r2SCAN+U+rVV10 run on MnBaNa2Cl8 [No. 10] finished: hole mass (along [101]) = 0.95 m_e, hole mass (at 10° from [10−1]) = 28 m_e, hole mass (along b) = 41 m_e
DFT (r2SCAN) run on Gd3InO6 [R-3] finished: electrons per atom (filled shells, In 5p) = 0.7, band centre from the valence band top (filled shells, In 5p) = -2.76 eV, electrons per atom (filled shells, O 2p) = 4.9, band centre from the valence band top (filled shells, O 2p) = -1.54 eV
r2SCAN+rVV10 shifted to the HSE06 gap run on PuAg2KCl6 [No. 148] finished: refractive index at long wavelengths = 1.73, electronic permittivity = 2.98, refractive index at 589 nm = 1.75, birefringence at long wavelengths = 0.034, birefringence at 589 nm = 0.038, Abbe number = 43
r2SCAN+U shifted to the HSE06 gap run on Ac2MgCoO6 [Fm-3m] finished: onset of direct absorption at 10 per μm = 3.15 eV, direct absorption at 589 nm = 0.00 per μm, efficiency of an ideal solar cell 0.5 μm thick by direct absorption = 6.3 %
r2SCAN+rVV10 shifted to the HSE06 gap run on C16H12N2S4 [P-1] finished: onset of direct absorption at 1 per μm = 3.57 eV, calculated onset above band gap = 0.07 eV, onset of direct absorption at 10 per μm = 3.71 eV, direct absorption at 589 nm = 0.00 per μm, efficiency of an ideal solar cell 0.5 μm thick by direct absorption = 1.0 %
DFT (r2SCAN) run on VLa2LiO6 [No. 2] finished: hole mass (at 15° from [1−10]) = 1.5 m_e, hole mass (at 15° from [110]) = 3.1 m_e
r2SCAN+rVV10 run on MnLu2Se4 spinel finished: electron effective mass = 0.48 electron masses
DFT (r2SCAN) run on CsLiThF6 [P312] finished: energy above hull = 140 meV/atom, cohesive energy = 5.25 eV/atom, density = 4.31 g/cm³, formation energy with spin-orbit coupling = -3.757 eV/atom
DFT (r2SCAN) run on Nb2ScBa3O9 [No. 164] finished: shear modulus = 98.2 GPa, Young's modulus = 246 GPa, Poisson ratio = 0.25, density = 6.25 g/cm³, hydrostatic bulk modulus = 166 GPa, universal anisotropy index = 0.02
r2SCAN+SOC run on β-silicon(IV) bromide finished: valence spin splitting = 0.00 meV, valence spin splitting coefficient α = 0.00 eV Å, conduction spin splitting = 0.00 meV, conduction spin splitting coefficient α = 0.00 eV Å
r2SCAN+rVV10 run on RbCeS2 [R-3m] finished: bulk modulus = 43 GPa
r2SCAN+rVV10 run on C16H14N2O [No. 2] finished: formation energy = -0.07 eV per atom
r2SCAN+rVV10 run on PbRbBr2Cl [No. 140] finished: field gradient Vzz (Br) = 16.7 ×10²¹ V/m², field gradient's asymmetry (Br) = 0.06, quadrupole coupling size (Br) = 125 MHz, highest NQR line (Br) = 62.4 MHz, field gradient Vzz (Cl) = 8.37 ×10²¹ V/m², field gradient's asymmetry (Cl) = 0.00
DFT (r2SCAN) run on RhYLa [No. 14] finished: calculated band gap = 0.00 eV
DFT (r2SCAN) run on CuMg(SeO4)2 [P21/c] finished: energy above hull = 0.0 meV/atom, cohesive energy = 3.92 eV/atom, density = 4.11 g/cm³
DFT (r2SCAN) run on SnAu14Sb [No. 38], Mössbauer hyperfine parameters of 121Sb finished: isomer shift against InSb (Sb) = -2.03 mm/s, quadrupole coupling (Sb) = 2.47 mm/s, field gradient Vzz (Sb) = -5.64 ×10²¹ V/m², field gradient's asymmetry (Sb) = 0.07
DFT (r2SCAN) run on InNiLa4 [No. 11] finished: magnetisation = 0.049 T, spin polarisation at Fermi level = 6 %
r2SCAN+rVV10 shifted to the HSE06 gap run on Ga2TlCsBr8 [No. 148] finished: onset of direct absorption at 1 per μm = 4.56 eV, calculated onset above band gap = 0.18 eV, onset of direct absorption at 10 per μm = 4.94 eV, direct absorption at 589 nm = 0.00 per μm, efficiency of an ideal solar cell 0.5 μm thick by direct absorption = 0.0 %
r2SCAN+rVV10 run on C8H6AgNO2 [No. 14] finished: volume = 9.7 Å³ per atom
r2SCAN+U shifted to the HSE06 gap run on TaNiCu2O6 [No. 1] finished: refractive index at long wavelengths = 2.88, electronic permittivity = 8.28, birefringence at long wavelengths = 0.553, birefringence at 589 nm = 0.935, onset of direct absorption at 1 per μm = 1.77 eV, calculated onset above band gap = 0.07 eV
DFT (r2SCAN) run on AlGa4Y [No. 51] finished: mean Bader charge (Y) = 1.48 e, mean Bader charge (Ga) = -0.51 e, mean Bader charge (Al) = 0.55 e
r2SCAN+SOC run on LuNaFr2I6 [No. 225] finished: valence spin splitting = 0.00 meV, valence spin splitting coefficient α = 0.00 eV Å, conduction spin splitting = 0.00 meV, conduction spin splitting coefficient α = 0.00 eV Å
DFT (r2SCAN) run on ZnCu2Ba3 [No. 123] finished: wavelength (dip in reflectance) = 600 nm, reflectance (dip in reflectance) = 29 %
r2SCAN+rVV10 run on ZrSb [No. 194] finished: volume = 24.8 Å³ per atom